DFT results

[r2SCAN] single interstitial Ni atom in a-La2Hf2O7, q = +2, ensemble mean over amorphous models, lowest-energy site in each (remark: this method missed its lab check; a learned potential made the glass): shortest interatomic distance from Ni = 1.92 angstrom
[HSE06 ΔSCF on r²SCAN+rVV10 geometries] Ge(100)-(2×1) slab with one OH at the same end of every dimer in a row and one H at the opposite end, surface Ge atom (bonded to O and 2 Ge, and to O of the adsorbate; 1.6 Å below the adsorbate-free surface's top heavy atom) beside reacted O2 (inserted into a surface Ge-Ge bond), coverage 0.78 × 10¹⁴ cm⁻² (remark: a 3p hole stands in for the 3d one; other products may be lower): Ge 3d5/2 core ionization energy (relative to the vacuum level of the surface with no adsorbate, calibrated using one experimental peak) = 34.95 eV, ΔBE(Ge 3d5/2) vs. the substrate peak = 0.99 eV
[LAK on r²SCAN geometries] InGaZnO4 (R3m) doped with silicon to 4.9×10²⁰ atoms/cm³ (4% of the zinc sites), host crystal with unmixed Ga and Zn layers at its undoped r2SCAN lattice constants, regularly spaced neutral dopants on sites with mirror symmetry only, without spin-orbit effects (remark: not checked against measurements): calculated band gap of the pristine host = 1.980 eV
[harmonic transition-state theory on RPBE//rev-vdW-DF2] reaction Al(CH3CH(CH2)CH3)2(Me-amd)* → Al(CH3CH(CH2)CH3)(Me-amd)* + CH3CH(CH2)CH3* on Al-terminated Ni2Al3(10-11), Me-amd: N,N'-dimethylacetamidinate (remark: the barrier may be too low, as DFT didn't follow the whole path): log10(kf/s⁻¹) at 200 °C = 5.3, log10(kf/s⁻¹) at 300 °C = 6.6, log10(kf/s⁻¹) at 400 °C = 7.5, base-10 logarithm of the per-site reverse rate constant in s⁻¹ at 300 °C and unit coverages = -3.5, log10 of the reactive sticking coefficient at 300 °C = -13.1
[B3LYP-D4/C-PCM] the aqueous cleavage of the Si-C bond of Si(OH)2-CH2 in the ring Si(OH)2CH2(SiH2CH2) (a cluster model of SiC or SiCO) by HF2⁻, 3 further explicit waters, etchant at 1 mol/L, associative path (remark: this method missed its lab check): G(top) − G(bottom) at 25 °C for the two points that set the ωB97M-V barrier = 97.8 kJ mol⁻¹
[PBEsol] amorphous Si3N4 with 4.3 NH2 and 4.3 NH per nm², band of the scissor of NH2 bonded to Si (2 modes per cell) at the reacting site after the step N-H* + Hf(NMe2)4 → N-Hf(NMe2)3* + HNMe2, 1.2 nm² cell (remark: such values missed their lab check in r2SCAN+rVV10; one small patch, and a learned potential made the glass; the product may have lower forms): intensity-weighted average harmonic wavenumber = 1462 cm⁻¹
[DD-PBE0 on HSE06 geometries] sinoite (Si2N2O), Ni dopant on a Si site, charge +1, spin 5/2, about C1 symmetry, nucleus: Ni with 1 O at 1.75 Å and 3 N at 1.85 to 1.89 Å, part of the defect and with the most spin (remark: transition-metal guests' couplings missed their lab check; much of the isotropic part may be the PAW potential's error; the orbital term is left out, and may be large): isotropic component of the nickel-61 hyperfine tensor = 47.7 MHz
[HSE06] HfSiO4 (I41/amd), Ni on Hf's site, charge 0, spin 1, about C1 symmetry, nucleus: O with 1 Si at 1.61 Å, 1 Ni at 2.02 Å and 1 Hf at 2.08 Å, 2.02 Å from the atom with the most spin: principal component of A(¹⁷O) with the smallest absolute value = -14.2 MHz, ¹⁷O A-tensor eigenvalue of intermediate magnitude = -14.3 MHz, ¹⁷O principal hyperfine coupling constant (largest in magnitude) = -31.4 MHz, core-polarisation term of the isotropic ¹⁷O HFCC = 3.65 MHz
[r²SCAN+rVV10//rev-vdW-DF2] the reaction Ir(acac)* + O* → Ir* + CH3C(O)2CHC(CH3)O* on Ir(100), acac: acetylacetonate (remark: the same calculation in rev-vdW-DF2 missed its lab check): energy barrier measured from the isolated adsorbed reactants = 1.68 eV
[HSE06 on r²SCAN geometries] a-In-Ga-O (cation ratio In:Ga = 3:1), In atom (bonded to 6 O; 3.83 Å from the defect) at an O vacancy (charge +2; the missing O was bonded to 2 In and 1 Ga; nearest metals Ga at 2.3 Å, In at 2.5 Å, In at 2.5 Å, Ga at 2.6 Å and In at 2.9 Å) (remark: such values missed their lab check, which had only other elements; a learned potential made the glass): ¹¹⁵In C_Q = 79 MHz
[HSE06 on r²SCAN geometries] a-Ga-Zn-O (cation ratio Ga:Zn = 5:1), Ga atom (bonded to 5 O; 3.42 Å from the defect) at interstitial H (charge -1; as a hydroxyl; nearest metals Ga at 2.3 Å, Zn at 2.4 Å, Ga at 2.6 Å, Ga at 3.1 Å and Zn at 3.2 Å) (remark: such values missed their lab check; a learned potential made the glass; metals trap two of the electrons): ⁷¹Ga quadrupolar coupling constant C_Q = -27.7 MHz
[RPBE] TiO2 (P4_2/mnm, #136), rutile structure, uniaxial tensile stress along [001] (remark: the same calculation in r2SCAN missed its lab check; in r2SCAN an instability sets in before the peak): ideal tensile strength (first maximum of the true stress) = 41.8 GPa